Crystal, System, Method, Remark, Result
a-TiO2 slab with 4.1 surface OH per nm², "reaction [C4H9S]* + Hf(NMe2)4 → NMe2* + [C4H9S]Hf(NMe2)3 (Hf(NMe2)4 = tetrakis(dimethylamido)hafnium) at a full inhibitor layer of butanethiol (bound by BuSH + OH* → C4H9S* + H2O; 2.7 per nm²), 1.46 nm² cell, gas at 10 Pa", transition-state theory on HSE06-D3(BJ)//r²SCAN+rVV10, "not checked against measurements; no saddle was found; one patch of a glass that a learned potential made; the adsorbed product is only the whole precursor, with a bridging ligand; the products lie above the transition state; with estimated vibrations", "log10 of the net rate per site in s⁻¹, ignoring competing reactions (150 °C) -3.0; log10 of the net rate per site in s⁻¹, ignoring competing reactions (250 °C) 0.9; log10 of the net rate per site in s⁻¹, ignoring competing reactions (350 °C) 1.3"
α-cristobalite SiO2(101) with 4.9 Cl per nm², "reaction BuSH → SBu* + H* (by S-H scission, opening one of the surface's Si-O bonds; BuSH = butanethiol), 1.63 nm² cell, gas at 10 Pa", transition-state theory on rev-vdW-DF2//r²SCAN+rVV10, "this method missed its lab check on sticking probabilities; a lower path may exist; the product can fall back, so it assumes a further step that takes 1 s; with estimated vibrations", "log10 of the net rate per site in s⁻¹, ignoring competing reactions (150 °C) -26.7; log10 of the net rate per site in s⁻¹, ignoring competing reactions (250 °C) -24.4; log10 of the net rate per site in s⁻¹, ignoring competing reactions (350 °C) -22.7; log10 of the net rate per site in s⁻¹, ignoring competing reactions (450 °C) -21.6"
"hydroxylated monoclinic ZrO2(-111), with 4.5 bridging OH per nm²", "reaction Ru(tmm)(CO)3 → Ru(tmm)(CO)2* + CO (Ru(tmm)(CO)3 = tricarbonyl(trimethylenemethane)ruthenium) at a full inhibitor layer of butanal (bound by butanal + H* → C4H9O*; 3.0 per nm²), less one molecule per cell,, 1.33 nm² cell, gas at 10 Pa", transition-state theory on rev-vdW-DF2//r²SCAN+rVV10, not checked against measurements; with estimated vibrations, "log10 of the net rate per site in s⁻¹, ignoring competing reactions (150 °C) -14.9; log10 of the net rate per site in s⁻¹, ignoring competing reactions (250 °C) -12.3; log10 of the net rate per site in s⁻¹, ignoring competing reactions (350 °C) -10.5"
"amorphous Si2N2O with 1.7 NH2, 3.4 OH and 3.4 NH per nm²", "reaction O-H* + HfCp(NMe2)3 → O-Hf(C5H5)(NMe2)2* + HNMe2 (HfCp(NMe2)3 = (cyclopentadienyl)tris(dimethylamido)hafnium), 1.18 nm² cell, gas at 10 Pa", transition-state theory on rev-vdW-DF2//r²SCAN+rVV10, this method missed its lab check on sticking probabilities; its edge-sharing tetrahedra may be unusually reactive; one patch of a glass that a learned potential made; the slab has a lower form, "log10 of the net rate per site in s⁻¹, ignoring competing reactions (150 °C) 4.1; log10 of the net rate per site in s⁻¹, ignoring competing reactions (250 °C) 3.9; log10 of the net rate per site in s⁻¹, ignoring competing reactions (350 °C) 3.1; log10 of the net rate per site in s⁻¹, ignoring competing reactions (450 °C) 2.3"